Relaxed structures from a DFT study of Ti on Ga's site at the Ga core of the 90° Shockley partial in GaAs (F-43m)

They can include metastable forms and reference structures, such as a clean host or a free molecule. Learned potentials proposed many of the starting structures, and made any amorphous part.

The defect in the dipole's cell (As288Ga287Ti, charge +1), relaxed in r2SCAN:
576
Lattice="19.6274 -19.6999 0.0151 21.968 19.6999 -0.0305 0 0 16.0337" pbc="T T T"
As 20.424 -16.819 0.01
Ga 22.709 -15.98 0.011
As 15.678 -13.531 0.01
As 22.617 -13.528 0.007
Ga 17.998 -12.707 0.011
As 10.982 -10.255 0.021
As 17.969 -10.248 0.007
Ga 20.288 -9.43 0.005
As 20.325 -6.972 0.005
As 27.202 -6.987 -0.002
Ga 29.506 -6.199 0.017
Ga 8.606 -6.137 0.018
Ga 22.642 -6.149 0.001
As 8.538 -3.676 0.02
As 22.765 -3.69 -0.001
As 29.563 -3.742 0.011
Ga 3.812 -2.865 0.014
Ga 18.198 -2.868 -0.002
As 18.53 -0.423 -0.001
Ga 1.09 0.424 0.021
As 35.443 2.827 0.003
As 21.139 2.873 -0.006
Ga 16.636 3.747 -0.001
Ga 23.471 3.71 -0.008
Ga 37.754 3.712 -0.012
As 30.6 6.105 0.03
As 16.705 6.182 0.003
As 23.581 6.164 -0.004
Ga 19.001 6.99 -0.004
Ga 25.911 6.977 0.001
Ga 32.938 6.956 -0.001
As 12.132 9.411 -0.015
As 19.023 9.436 0.001
As 25.948 9.438 -0.002
Ga 14.43 10.205 0.024
Ga 21.321 10.264 -0.007
Ga 28.274 10.257 0.01
As 21.283 12.72 -0.01
As 28.252 12.724 -0.006
Ga 16.689 13.463 -0.01
Ga 23.586 13.543 -0.012
As 23.476 16 -0.022
Ga 18.849 16.799 -0.021
As 3.435 -0.415 0.076
Ti 8.001 0.421 0.073
Ga 30.585 3.619 0.084
As 14.404 12.643 0.067
Ga 31.873 -3.016 0.215
Ga 13.875 0.617 0.243
As 32.429 -0.626 0.725
Ga 11.619 0.607 1.319
As 34.723 -0.617 1.741
Ga 12.187 -6.075 1.949
As 12.266 -3.592 1.874
As 28.79 -0.474 1.947
Ga 24.326 0.428 1.93
As 10.945 2.93 1.888
Ga 8.704 7.016 1.944
As 16.979 -16.815 2.011
Ga 19.281 -15.979 2.017
As 19.167 -13.529 2.012
As 26.043 -13.491 1.989
Ga 14.47 -12.746 2.016
Ga 21.47 -12.706 2.011
As 14.468 -10.265 2.01
As 21.438 -10.254 2.007
As 28.306 -10.255 1.986
Ga 30.616 -9.507 1.999
Ga 9.819 -9.398 2.032
Ga 16.802 -9.434 2.014
Ga 23.739 -9.427 2.007
As 30.606 -7.08 2.006
As 16.843 -6.966 2.018
As 23.77 -6.977 2.004
As 9.834 -6.906 2.021
Ga 19.18 -6.151 2.011
Ga 26.075 -6.172 1.999
As 5.036 -3.659 2.024
As 19.309 -3.691 2.015
As 26.167 -3.715 1.996
Ga 35.106 -3.036 2.007
Ga 21.645 -2.856 2
Ga 28.471 -2.931 2.011
Ga 14.7 -2.813 1.978
As 15.185 -0.395 2.049
As 21.97 -0.408 1.982
Ga 17.486 0.415 2.023
Ga 39.268 0.433 1.972
As 4.225 2.885 1.999
As 17.712 2.87 2.002
As 24.634 2.875 1.985
Ga 34.153 3.573 2.008
Ga 20.018 3.701 2.001
Ga 27.007 3.671 1.996
Ga 6.47 3.775 1.983
Ga 13.199 3.815 1.968
As 27.087 6.14 1.999
As 34.1 6.073 1.995
As 13.264 6.233 1.999
As 20.126 6.156 2.001
Ga 29.435 6.942 2.04
Ga 15.571 6.981 2.007
Ga 22.435 6.99 2.001
As 15.579 9.417 2.023
As 22.474 9.448 2
As 29.463 9.43 2.014
Ga 17.87 10.239 2.006
Ga 24.789 10.274 2
As 17.832 12.686 2.005
As 24.767 12.738 1.995
Ga 20.117 13.523 1.995
Ga 27.087 13.571 2.001
As 20.006 15.977 1.983
Ga 22.285 16.817 1.981
As 21.955 19.274 1.986
Ga 32.892 -6.303 2.114
Ga 7.367 -2.807 2.061
Ga 4.624 0.442 2.052
As 31.707 2.772 2.137
As 32.855 -3.872 2.239
As 7.043 -0.327 2.227
Ga 31.034 0.397 2.454
As 11.742 -0.369 3.64
Ga 11.189 -2.759 3.917
As 38.074 -0.43 3.914
Ga 27.645 0.406 3.901
Ga 35.69 0.415 3.879
Ga 9.846 3.804 3.929
As 9.844 6.234 3.94
As 20.435 -16.821 4.018
Ga 22.722 -15.984 4.029
As 15.675 -13.543 4.015
As 22.615 -13.537 4.015
Ga 17.996 -12.716 4.015
Ga 24.904 -12.714 4.013
As 10.983 -10.265 4.029
As 17.971 -10.258 4.013
As 24.865 -10.27 4.007
Ga 27.161 -9.475 3.996
Ga 13.307 -9.395 4.007
Ga 20.289 -9.437 4.011
As 20.329 -6.98 4.009
As 27.159 -7.042 4.003
As 13.33 -6.907 3.989
Ga 29.469 -6.333 4.01
Ga 22.641 -6.15 4.006
Ga 15.685 -6.112 4.019
Ga 8.673 -6.008 4.028
As 29.461 -3.918 3.999
As 36.238 -3.769 4.03
As 22.761 -3.696 4.001
As 15.784 -3.644 4.03
As 8.703 -3.493 4.039
Ga 3.79 -2.876 4.019
Ga 25.075 -2.873 3.996
Ga 18.166 -2.848 4.016
As 3.449 -0.419 4.015
As 25.346 -0.42 3.971
Ga 1.124 0.426 3.993
Ga 14.044 0.401 4.045
Ga 20.865 0.423 4.016
As 28.147 2.83 4.023
As 14.278 2.871 3.954
As 21.15 2.873 4
As 35.414 2.857 3.996
As 7.561 3.002 3.998
Ga 16.577 3.686 3.999
Ga 23.484 3.705 3.993
Ga 37.751 3.7 3.978
As 16.678 6.139 4.009
As 23.594 6.166 3.999
Ga 32.939 6.942 4.009
Ga 12.135 7.018 4.001
Ga 18.979 6.962 4.004
Ga 25.924 6.988 4
As 12.128 9.444 4.007
As 19.011 9.414 4.005
As 25.969 9.459 4
Ga 14.439 10.194 4.036
Ga 21.309 10.251 4.004
Ga 28.3 10.299 4.01
As 21.274 12.707 3.999
As 28.307 12.785 4
Ga 16.689 13.481 4.017
Ga 23.575 13.533 3.996
As 23.461 15.989 3.986
Ga 18.852 16.818 3.98
As 18.512 -0.404 4.067
Ga 30.568 3.611 4.132
As 30.595 6.097 4.073
As 14.423 12.622 4.077
Ga 31.67 -3.043 4.243
Ga 8.063 0.622 4.347
As 31.154 -0.639 4.771
Ga 10.318 0.601 5.345
As 28.85 -0.622 5.761
As 34.778 -0.481 5.927
Ga 39.249 0.42 5.926
As 10.938 2.927 5.905
As 16.958 -16.825 6.015
Ga 19.268 -15.993 6.021
As 19.159 -13.539 6.021
As 26.042 -13.497 6.027
Ga 14.507 -12.704 6.02
Ga 21.464 -12.717 6.021
As 21.43 -10.263 6.017
As 28.309 -10.257 6
As 14.486 -10.237 6.007
Ga 30.611 -9.482 6.028
Ga 9.817 -9.395 6.03
Ga 16.817 -9.423 6.015
Ga 23.731 -9.439 6.009
As 30.605 -7.053 6.037
As 16.857 -6.964 6.009
As 23.756 -6.991 6.011
As 9.829 -6.902 6.03
Ga 26.061 -6.201 6.009
Ga 12.176 -6.057 6.008
Ga 19.19 -6.15 6.012
As 26.128 -3.755 6.009
As 5 -3.7 6.016
As 19.319 -3.695 6.007
As 12.231 -3.568 6.006
Ga 28.427 -3.026 5.984
Ga 21.654 -2.86 6.007
Ga 35.081 -2.945 6.017
Ga 7.303 -2.812 6.023
As 21.981 -0.414 6.012
Ga 24.302 0.44 5.994
As 4.226 2.883 6.017
As 17.691 2.866 6.008
As 24.617 2.885 6.006
Ga 13.23 3.718 5.97
Ga 20.01 3.689 6.002
Ga 26.974 3.7 6
Ga 34.233 3.689 6.038
Ga 6.487 3.766 6.028
As 20.12 6.148 6.007
As 13.255 6.165 5.989
As 27.075 6.161 6.012
As 34.153 6.152 6.012
Ga 8.707 7.006 5.962
Ga 15.554 6.96 6.015
Ga 22.432 6.977 6.003
Ga 29.419 6.972 6.048
As 15.575 9.401 6.037
As 22.468 9.435 6.005
As 29.456 9.45 6.022
Ga 17.869 10.221 6.01
Ga 24.783 10.256 6.004
As 17.841 12.667 6.009
As 24.751 12.716 5.999
Ga 20.118 13.529 6.001
Ga 27.066 13.544 5.998
As 20.008 15.987 5.988
Ga 22.29 16.826 5.989
As 21.977 19.286 5.964
Ga 32.9 -6.291 6.091
Ga 14.643 -2.782 6.054
As 6.734 -0.405 6.122
Ga 4.46 0.424 6.059
Ga 17.321 0.422 6.067
As 32.869 -3.857 6.172
As 14.925 -0.331 6.192
As 31.907 2.824 6.151
Ga 32.551 0.442 6.46
As 10.194 -0.391 7.645
Ga 10.817 -2.78 7.914
As 25.503 -0.418 7.936
Ga 27.897 0.419 7.895
Ga 35.932 0.391 7.882
Ga 9.871 3.777 7.926
As 20.426 -16.823 8.028
Ga 22.712 -15.988 8.028
As 15.68 -13.533 8.026
As 22.62 -13.533 8.024
Ga 18 -12.708 8.027
Ga 24.9 -12.671 8.017
As 10.98 -10.251 8.038
As 17.97 -10.249 8.023
As 24.878 -10.23 8.015
Ga 13.314 -9.418 8.014
Ga 20.288 -9.43 8.021
Ga 27.182 -9.434 8.003
As 20.326 -6.972 8.021
As 27.203 -6.987 8.014
As 13.357 -6.944 7.989
Ga 29.506 -6.199 8.034
Ga 8.595 -6.119 8.035
Ga 15.705 -6.14 8.015
Ga 22.642 -6.148 8.017
As 36.231 -3.795 8.004
As 8.505 -3.661 8.037
As 15.834 -3.683 8.009
As 22.765 -3.689 8.014
As 29.564 -3.742 8.027
Ga 3.808 -2.865 8.032
Ga 18.193 -2.866 8.014
Ga 25.085 -2.86 8.007
As 18.53 -0.422 8.013
As 38.23 -0.436 7.966
Ga 1.098 0.419 8.04
Ga 20.851 0.424 7.997
As 35.445 2.826 8.02
As 7.628 2.885 8.002
As 21.138 2.873 8.01
As 28.183 2.858 7.981
As 14.356 3.001 8.005
Ga 23.469 3.709 8.008
Ga 37.756 3.71 8.005
Ga 16.64 3.752 8.014
As 30.6 6.106 8.047
As 9.841 6.208 7.959
As 16.709 6.186 8.02
As 23.58 6.164 8.013
Ga 12.139 6.983 7.99
Ga 19.003 6.992 8.013
Ga 25.91 6.976 8.017
Ga 32.937 6.958 8.016
As 12.134 9.413 8.002
As 19.023 9.438 8.018
As 25.946 9.438 8.015
Ga 14.431 10.206 8.041
Ga 21.32 10.265 8.01
Ga 28.272 10.26 8.027
As 21.281 12.72 8.007
As 28.246 12.725 8.011
Ga 16.69 13.464 8.006
Ga 23.583 13.543 8.004
As 23.473 15.999 7.995
Ga 18.852 16.799 7.996
As 3.439 -0.415 8.096
Ga 7.909 0.409 8.085
Ga 30.584 3.62 8.101
As 14.406 12.645 8.084
Ga 31.874 -3.016 8.231
Ga 13.889 0.619 8.282
As 32.431 -0.626 8.741
Ga 11.644 0.613 9.315
As 34.725 -0.617 9.758
As 12.246 -3.57 9.866
Ga 24.325 0.429 9.947
As 10.967 2.932 9.91
As 16.98 -16.816 10.029
Ga 19.282 -15.981 10.033
As 19.168 -13.53 10.029
As 26.043 -13.499 10.003
Ga 14.471 -12.747 10.031
Ga 21.471 -12.708 10.024
As 14.469 -10.266 10.022
As 21.439 -10.254 10.022
As 28.306 -10.254 10.003
Ga 30.616 -9.505 10.015
Ga 9.817 -9.391 10.047
Ga 16.802 -9.433 10.029
Ga 23.739 -9.425 10.02
As 30.607 -7.079 10.023
As 16.844 -6.965 10.032
As 23.77 -6.975 10.02
As 9.831 -6.896 10.033
Ga 19.18 -6.15 10.026
Ga 26.075 -6.17 10.015
Ga 12.181 -6.055 9.958
As 5.025 -3.669 10.043
As 19.309 -3.69 10.029
As 26.167 -3.714 10.012
Ga 35.108 -3.036 10.024
Ga 21.646 -2.855 10.015
Ga 28.471 -2.93 10.027
Ga 14.69 -2.81 9.992
As 28.79 -0.473 9.963
As 21.969 -0.407 9.998
Ga 17.5 0.413 10.045
Ga 39.272 0.432 9.991
As 4.232 2.878 10.014
As 17.714 2.87 10.018
As 24.634 2.875 10.002
Ga 34.153 3.573 10.024
Ga 20.018 3.701 10.018
Ga 27.007 3.671 10.013
Ga 6.482 3.763 9.972
Ga 13.21 3.824 9.983
As 27.087 6.141 10.016
As 34.1 6.073 10.01
As 13.27 6.24 10.015
As 20.127 6.155 10.018
Ga 8.702 7.017 9.956
Ga 15.575 6.986 10.024
Ga 22.435 6.989 10.018
As 15.582 9.421 10.04
As 22.472 9.446 10.017
As 29.463 9.432 10.031
Ga 17.872 10.241 10.023
Ga 24.787 10.271 10.017
As 17.834 12.688 10.023
As 24.762 12.733 10.012
Ga 20.118 13.524 10.013
Ga 27.079 13.568 10.018
As 20.008 15.978 10.001
Ga 22.287 16.818 9.999
As 21.961 19.275 10.008
Ga 32.892 -6.302 10.13
Ga 7.344 -2.793 10.08
As 15.209 -0.399 10.072
Ga 4.637 0.433 10.079
Ga 29.435 6.944 10.057
As 7.017 -0.34 10.22
As 31.707 2.772 10.153
As 32.856 -3.871 10.256
Ga 31.034 0.397 10.47
As 11.759 -0.369 11.645
Ga 11.197 -2.758 11.926
As 38.073 -0.43 11.931
Ga 27.644 0.406 11.918
Ga 35.689 0.415 11.895
Ga 9.855 3.811 11.933
As 20.436 -16.82 12.036
Ga 22.722 -15.984 12.031
As 15.675 -13.543 12.031
As 22.614 -13.536 12.03
Ga 17.996 -12.715 12.03
Ga 24.901 -12.707 12.015
As 10.983 -10.266 12.041
As 17.971 -10.258 12.028
As 24.864 -10.265 12.021
Ga 27.16 -9.472 12.01
Ga 13.308 -9.398 12.017
Ga 20.289 -9.436 12.026
As 20.329 -6.98 12.025
As 27.159 -7.04 12.02
As 13.332 -6.911 11.99
Ga 29.469 -6.332 12.026
Ga 15.687 -6.114 12.034
Ga 22.641 -6.15 12.022
Ga 8.676 -6.008 12.046
As 29.461 -3.917 12.016
As 36.238 -3.768 12.048
As 22.761 -3.695 12.017
As 15.788 -3.647 12.039
As 8.709 -3.49 12.044
Ga 3.791 -2.874 12.037
Ga 25.075 -2.873 12.013
Ga 18.168 -2.848 12.03
As 3.454 -0.416 12.043
As 25.345 -0.42 11.988
Ga 1.127 0.427 12.019
Ga 20.871 0.423 12.037
As 28.147 2.83 12.04
As 14.284 2.872 11.969
As 21.151 2.874 12.018
As 35.413 2.858 12.012
As 7.567 3.008 12.004
Ga 16.581 3.687 12.015
Ga 23.484 3.705 12.011
Ga 37.751 3.7 11.994
As 16.681 6.14 12.026
As 9.845 6.239 11.953
As 23.594 6.166 12.016
Ga 32.939 6.941 12.024
Ga 12.137 7.022 12.014
Ga 18.981 6.963 12.021
Ga 25.925 6.989 12.017
As 12.129 9.447 12.023
As 19.012 9.415 12.022
As 25.97 9.459 12.017
Ga 21.31 10.252 12.021
Ga 28.301 10.299 12.027
As 21.275 12.708 12.017
As 28.309 12.787 12.015
Ga 16.69 13.482 12.034
Ga 23.576 13.534 12.013
As 23.462 15.99 12.006
Ga 18.852 16.818 11.997
As 18.521 -0.405 12.089
Ga 14.056 0.401 12.058
Ga 30.568 3.611 12.148
As 30.595 6.097 12.089
Ga 14.44 10.195 12.052
As 14.423 12.624 12.094
Ga 31.67 -3.043 12.259
Ga 8.068 0.621 12.281
As 31.153 -0.638 12.787
Ga 10.306 0.62 13.315
As 28.85 -0.622 13.777
As 34.776 -0.48 13.943
Ga 39.244 0.421 13.944
As 10.941 2.93 13.915
As 16.956 -16.823 14.033
Ga 19.266 -15.991 14.036
As 19.157 -13.537 14.038
As 26.039 -13.475 14.037
Ga 14.507 -12.704 14.035
Ga 21.463 -12.715 14.035
As 21.429 -10.262 14.033
As 28.309 -10.251 14.015
As 14.486 -10.237 14.021
Ga 30.612 -9.48 14.044
Ga 9.819 -9.403 14.045
Ga 16.817 -9.424 14.03
Ga 23.73 -9.438 14.026
As 16.857 -6.965 14.025
As 23.755 -6.99 14.028
As 9.834 -6.911 14.042
Ga 19.19 -6.151 14.028
Ga 26.06 -6.2 14.026
Ga 12.187 -6.083 14.015
As 26.128 -3.755 14.026
As 5.012 -3.689 14.035
As 19.32 -3.696 14.023
As 12.259 -3.599 13.997
Ga 28.426 -3.026 14.001
Ga 21.655 -2.861 14.024
Ga 35.08 -2.944 14.034
Ga 7.334 -2.836 14.039
As 21.985 -0.415 14.032
Ga 24.304 0.44 14.013
As 4.223 2.893 14.032
As 17.691 2.866 14.026
As 24.618 2.884 14.024
Ga 13.235 3.72 13.98
Ga 20.011 3.69 14.02
Ga 26.974 3.699 14.017
Ga 6.473 3.797 14.006
As 20.122 6.149 14.024
As 13.255 6.166 14.003
As 27.075 6.16 14.029
As 34.153 6.152 14.027
Ga 8.709 7.014 13.971
Ga 15.556 6.96 14.031
Ga 22.434 6.979 14.02
As 22.471 9.438 14.022
As 29.457 9.448 14.038
Ga 17.87 10.221 14.027
Ga 24.787 10.26 14.021
As 17.841 12.667 14.026
As 24.757 12.722 14.016
Ga 20.118 13.529 14.018
Ga 27.075 13.548 14.014
As 20.007 15.987 14.006
Ga 22.289 16.827 14.007
As 21.971 19.286 13.982
As 30.605 -7.051 14.054
Ga 32.901 -6.29 14.108
Ga 14.659 -2.791 14.066
As 6.765 -0.397 14.148
Ga 4.457 0.438 14.085
Ga 17.327 0.421 14.086
Ga 34.232 3.69 14.054
Ga 29.419 6.97 14.065
As 15.575 9.401 14.053
As 32.868 -3.857 14.189
As 14.928 -0.338 14.204
As 31.906 2.824 14.168
Ga 32.549 0.442 14.477
As 10.232 -0.497 15.611
Ga 10.893 -2.868 15.931
Ga 27.898 0.419 15.913
Ga 35.928 0.391 15.899
Ga 9.871 3.784 15.929
Ga 24.897 -12.668 16.035
As 24.877 -10.228 16.033
Ga 13.317 -9.424 16.031
Ga 27.182 -9.433 16.021
As 13.361 -6.952 16.007
Ga 15.709 -6.145 16.033
As 36.229 -3.795 16.021
As 15.839 -3.688 16.027
Ga 25.085 -2.861 16.025
As 25.505 -0.419 15.954
As 38.224 -0.437 15.982
Ga 20.852 0.424 16.016
As 7.597 2.899 16.004
As 28.183 2.858 15.998
As 14.345 2.999 16.022
As 9.836 6.214 15.971
Ga 12.14 6.981 16.006
